Calculated properties

Crystal  System  Method  Remark  Result
a-In–Ga–Zn–O with cation ratio In:Ga:Zn = 1:4:1  H atom (neighbours Ga at 1.57 Å (which has 3 O); nearest O at 2.39 and 2.70 Å) at an O vacancy holding one H (charge 0; as H on metal; the missing O was bonded to 3 Ga; nearest metals Ga at 1.8 Å, Ga at 2.1 Å, Ga at 2.3 Å, Zn at 2.8 Å and Ga at 3.1 Å)  LAK on r2SCAN geometries  a learned potential made the glass; this form is never the stable one in HSE06  l = 0 component of the spin population in the atom's PAW augmentation sphere 0.001 electrons
amorphous gallium zinc oxide with an atomic Ga:Zn ratio of 5:1  Ga atom (neighbours O at 1.81, 1.82, 1.82 and 1.93 Å; nearest metal Ga at 2.87 Å; 3.09 Å from the defect) at an O vacancy with one H 2.2 Å away (charge 0; as H on metal; the missing O was bonded to 2 Ga and 1 Zn; the metals nearest to the vacant site are Ga at 1.8 Å, Ga at 2.0 Å, Zn at 2.4 Å, Ga at 3.1 Å and Ga at 3.1 Å)  r2SCAN  a learned potential made the glass; this form is never the stable one in HSE06  l = 0 component of the spin population in the atom's PAW augmentation sphere -0.002 electrons; p component of the local spin magnetization in the PAW sphere -0.003 electrons; atomic d spin population ρd within the PAW radius 0.000 electrons
amorphous gallium zinc oxide with an atomic Ga:Zn ratio of 1:1  O atom (neighbours Ga at 1.84 Å (which has 4 O), Ga at 1.85 Å (3 O), Ga at 1.89 Å (5 O); 3.17 Å from the defect) at an O vacancy holding one H (charge 0; as H on metal; the missing O was bonded to 2 Ga and 1 Zn; nearest metals Ga at 1.7 Å, Ga at 1.9 Å, Zn at 2.3 Å, Zn at 3.0 Å and Zn at 3.3 Å)  HSE06 on r2SCAN geometries  a learned potential made the glass; it may ionize in a larger cell; this form is never the stable one in HSE06  l = 0 component of the spin population in the atom's PAW augmentation sphere 0.011 electrons; p component of the local spin magnetization in the PAW sphere 0.039 electrons
low-density a-InGaZnO4 (ρ = 5.24 g/cm³)  H atom (neighbours Zn at 1.64 Å (which has 2 O), Zn at 1.71 Å (3 O); nearest O at 2.79 and 3.03 Å) at an O vacancy holding one H (charge 0; as H on metal; the missing O was bonded to 2 Ga and 1 Zn; nearest metals Zn at 1.6 Å, Ga at 1.9 Å, Ga at 2.7 Å, Zn at 2.8 Å and Zn at 3.6 Å)  r2SCAN  a learned potential made the glass; this form is never the stable one in HSE06  l = 0 component of the spin population in the atom's PAW augmentation sphere 0.020 electrons
amorphous indium gallium oxide with an atomic In:Ga ratio of 1:5  O atom (neighbours Ga at 1.89 Å (which has 4 O), Ga at 1.92 Å (5 O), Ga at 2.07 Å (4 O); 2.68 Å from the defect) at an O vacancy with one H 3.3 Å away (charge 0; as H on metal; the missing O was bonded to 3 Ga; the metals nearest to the vacant site are Ga at 1.4 Å, Ga at 1.8 Å, Ga at 2.2 Å, Ga at 3.2 Å and Ga at 3.6 Å)  HSE06 on r2SCAN geometries  a learned potential made the glass; this form is never the stable one in HSE06  l = 0 component of the spin population in the atom's PAW augmentation sphere 0.009 electrons; p component of the local spin magnetization in the PAW sphere 0.051 electrons
amorphous In-Ga-Zn oxide (In:Ga:Zn = 1:3:6)  O atom (neighbours Zn at 1.97 Å (which has 4 O), Zn at 1.98 Å (3 O), Zn at 2.03 Å (4 O), In at 2.14 Å (3 O); 3.14 Å from the defect) at an O vacancy holding one H (charge 0; as H on metal; the missing O was bonded to 4 Zn; nearest metals Zn at 1.8 Å, Zn at 2.2 Å, Zn at 2.8 Å, Zn at 2.9 Å and In at 3.4 Å)  r2SCAN  a learned potential made the glass; it may ionize in a larger cell; this form is never the stable one in HSE06  l = 0 component of the spin population in the atom's PAW augmentation sphere 0.013 electrons; p component of the local spin magnetization in the PAW sphere 0.079 electrons
amorphous In-Ga-Zn oxide (In:Ga:Zn = 2:1:3)  In atom (neighbours O at 2.03, 2.10, 2.30 and 2.44 Å; nearest metal In at 2.99 Å; 1.72 Å from the defect) with the most spin in its sphere at an O vacancy with one H 2.1 Å away (charge 0; as H on metal; the missing O was bonded to 2 In, 1 Ga and 1 Zn; the metals nearest to the vacant site are In at 1.7 Å, In at 1.8 Å, Ga at 2.5 Å, Zn at 2.6 Å and Zn at 3.2 Å)  r2SCAN  a learned potential made the glass; this form is never the stable one in HSE06  l = 0 component of the spin population in the atom's PAW augmentation sphere 0.071 electrons; p component of the local spin magnetization in the PAW sphere 0.085 electrons; atomic d spin population ρd within the PAW radius 0.012 electrons
amorphous indium zinc oxide with an atomic In:Zn ratio of 2:1  O atom (neighbours Zn at 2.09 Å (which has 4 O), In at 2.10 Å (3 O), In at 2.17 Å (6 O), In at 2.27 Å (6 O); 3.16 Å from the defect) at an O vacancy holding one H (charge 0; as H on metal; the missing O was bonded to 3 In; nearest metals In at 1.8 Å, In at 2.3 Å, In at 2.3 Å, Zn at 3.1 Å and In at 3.5 Å)  HSE06 on r2SCAN geometries  a learned potential made the glass; it may ionize in a larger cell; this form is never the stable one in HSE06  l = 0 component of the spin population in the atom's PAW augmentation sphere 0.004 electrons; p component of the local spin magnetization in the PAW sphere 0.040 electrons
amorphous In-Ga-Zn oxide (In:Ga:Zn = 2:3:1)  Ga atom (neighbours O at 1.92, 1.93 and 2.04 Å; H at 1.54 Å; nearest metal Ga at 3.15 Å; 1.54 Å from the defect) at an O vacancy with one H 2.3 Å away (charge 0; as H on metal; the missing O was bonded to 2 Ga and 1 Zn; the metals nearest to the vacant site are Ga at 1.6 Å, Zn at 2.6 Å, Ga at 2.9 Å, Zn at 3.4 Å and Ga at 3.4 Å)  r2SCAN  a learned potential made the glass; this form is never the stable one in HSE06  l = 0 component of the spin population in the atom's PAW augmentation sphere 0.006 electrons; p component of the local spin magnetization in the PAW sphere 0.007 electrons; atomic d spin population ρd within the PAW radius 0.001 electrons
Ga2O3 in the amorphous phase  Ga atom (neighbours O at 1.84, 1.86, 1.86, 1.94 and 2.10 Å; nearest metal Ga at 2.87 Å; 4.7 Å from the defect) at an O vacancy with one H 2.9 Å away (charge 0; as H on metal; the missing O was bonded to 3 Ga; the metals nearest to the vacant site are Ga at 1.4 Å, Ga at 1.8 Å, Ga at 2.6 Å, Ga at 3.4 Å and Ga at 3.5 Å)  r2SCAN  a learned potential made the glass; this form is never the stable one in HSE06  l = 0 component of the spin population in the atom's PAW augmentation sphere 0.003 electrons; p component of the local spin magnetization in the PAW sphere 0.004 electrons; atomic d spin population ρd within the PAW radius 0.001 electrons
amorphous Ga-Zn oxide (Ga:Zn = 1:5)  H atom (neighbours Zn at 1.67 Å (which has 3 O), Zn at 1.69 Å (3 O); nearest O at 2.79 and 2.87 Å) at an O vacancy holding one H (charge 0; as H on metal; the missing O was bonded to 1 Ga and 2 Zn; nearest metals Ga at 1.8 Å, Zn at 1.9 Å, Zn at 1.9 Å, Zn at 3.2 Å and Zn at 3.3 Å)  LAK on r2SCAN geometries  a learned potential made the glass; it may ionize in a larger cell; this form is never the stable one in HSE06  l = 0 component of the spin population in the atom's PAW augmentation sphere 0.035 electrons